When the aqueous reaction with reactants CH3C(O)OOH and SiH(GeH3)2(SiH3) and products CH3COOH and SiH(GeH3)2(OSiH3) (undissociated molecules at 1 mol/L in pure water, no explicit solvent) is calculated with DLPNO-CCSD(T)/CBS//B3LYP-D4 plus ωB97M-V/SMD solvation (remark: checked against only a few measurements), the Gibbs energy of reaction at 25 °C is -490.2 kJ/mol.

When an isolated Br⁰–Ir⁰ atom pair (lowest electronic state found, head-on collision, by centre-of-mass energy) is calculated with scalar-relativistic CCSD(T) (remark: not checked against measurements; lacks spin-orbit coupling, which matters here), the distance of closest approach (at 1 eV) is 1.813 Å, the distance of closest approach (at 3 eV) is 1.741 Å, the distance of closest approach (at 10 eV) is 1.599 Å, the distance of closest approach (at 30 eV) is 1.408 Å and the distance of closest approach (at 100 eV) is 1.163 Å.